* InP3 (space group R-3m), P_i⁰ defect, 32-atom simulation cell, In-rich chemical potentials: r2SCAN (remark: doubtful: it includes the strain energy of another functional's geometry) defect formation energy 2.42 eV
* ordered Ta0.5Nb0.5Al3 (space group P4/mmm), Vac_Al⁰ defect (next to 8 Al, 2 Nb and 2 Ta), 32-atom cell, chemical potentials of the pure elements: PBEsol (remark: doubtful: it includes the strain energy of another functional's geometry) defect formation energy 2.79 eV
* ordered CuSe0.5Te0.5 (space group Pmm2), Vac_Se⁰ defect, 32-atom cell, chemical potentials of the pure elements: PET-OMAD-S (machine-learned potential) (remark: doubtful: it includes the strain energy of another functional's geometry) defect formation energy 1.07 eV
* Mg2Sn2As3 (space group R3m), Vac_Sn⁰ defect (3-fold site), 28-atom cell, chemical potentials of the pure elements: PBEsol (remark: doubtful: it includes the strain energy of another functional's geometry) defect formation energy 1.14 eV
* KNi2Se2 (space group I4/mmm), neutral Ni-on-Se antisite, 25-atom cell, from the pure elements: PBEsol defect formation energy 3.39 eV
* NbW3S8 (space group P-6m2), Vac_S⁰ defect (site 3 of 4), 36-atom cell, chemical potentials of the pure elements: revPBE (remark: doubtful: it includes the strain energy of another functional's geometry) defect formation energy 2.80 eV
* ZnTe (space group I-4m2), Zn_Te⁰ defect, in-plane strain: +1.2% biaxial, plane: (001), cell size: 32 atoms, μ_Te at the Te-rich limit: PBE defect formation energy 4.49 eV
* Mg4GeSiO8 (space group P3m1), neutral Si-on-Mg antisite (site 2 of 2), 28-atom cell, from the pure elements: MACE-MPA-0 (machine-learned potential) defect formation energy 4.62 eV
* Hf6ZrInN8 (space group I4/mmm), Vac_N⁰ defect (next to 6 Hf), 32-atom cell, chemical potentials of the pure elements: MACE-MPA-0 (machine-learned potential) defect formation energy 3.02 eV
* NiCuAl (space group P3m1), Al_Ni⁰ defect, 27-atom cell, chemical potentials of the pure elements: r2SCAN defect formation energy -0.53 eV
* CSi7 (space group P-4m2), neutral Si vacancy (site 2 of 4), 32-atom cell, C-rich: PBE (remark: doubtful: it includes the strain energy of another functional's geometry) defect formation energy 2.62 eV
* ordered Sn1.5Ge1.5N4 (space group Pm), Vac_Ge⁰ defect (site 2 of 3), 28-atom cell, chemical potentials of the pure elements: PBEsol defect formation energy 8.06 eV
* ordered Sc0.75In0.25N (space group Cmmm), Vac_N⁰ defect (next to 1 In and 5 Sc), 32-atom cell, chemical potentials of the pure elements: PET-OMat-S+D3(BJ) (machine-learned potential) defect formation energy 3.38 eV
* BaPbSn2O6 (space group Amm2), Vac_Sn⁰ defect, 30-atom cell, chemical potentials of the pure elements: PBEsol defect formation energy 7.13 eV
* Re2RuPtSi2 (space group Pmn21), Vac_Si⁰ defect (next to 3 Pt, 5 Re and 1 Ru), 24-atom cell, chemical potentials of the pure elements: PBEsol defect formation energy 2.74 eV
* ordered MoS1.5Se0.5 (space group Pmn21), Vac_Mo⁰ defect (next to 3 S and 3 Se), 24-atom cell, chemical potentials of the pure elements: LDA (remark: doubtful: it includes the strain energy of another functional's geometry) defect formation energy 5.98 eV
* Na7Al3O8 (space group P-1), Vac_Na⁰ defect (site 4 of 7), 36-atom cell, chemical potentials of the pure elements: SevenNet-l3i5 (machine-learned potential) defect formation energy 2.91 eV
* rocksalt ZrN (space group Fm-3m), N_i⁰ defect, 32-atom simulation cell, N-rich chemical potentials: r2SCAN defect formation energy 2.61 eV
* Cs2SnI6 (space group Fm-3m), Vac_I⁰ defect, 36-atom cell, chemical potentials of the pure elements: PBEsol defect formation energy 0.72 eV
* antifluorite Li2O, Vac_Li⁰ defect, 48-atom simulation cell, Li-rich chemical potentials: PBEsol+D3(BJ) defect formation energy 4.02 eV
* IrPtSi2 (space group P21/m), Vac_Ir⁰ defect, 32-atom cell, chemical potentials of the pure elements: PET-OMat-S (machine-learned potential) defect formation energy 2.35 eV
* TiWN (space group P3m1), neutral Ti vacancy, 27-atom cell, from the pure elements: PW91 (remark: doubtful: it includes the strain energy of another functional's geometry) defect formation energy 3.09 eV
* ordered Mg0.5Zn0.5F2 (space group Cmmm), Vac_F⁰ defect (next to 2 Mg and 1 Zn), 24-atom supercell at -2% (001) epitaxial strain ({001} in tetragonal indexing), pure-element chemical potentials: SevenNet-l3i5 (machine-learned potential) defect formation energy 5.91 eV
* AgH (space group P3m1), Vac_Ag⁰ defect, 36-atom simulation cell, H-rich chemical potentials: PET-OMat-S (machine-learned potential) defect formation energy 0.67 eV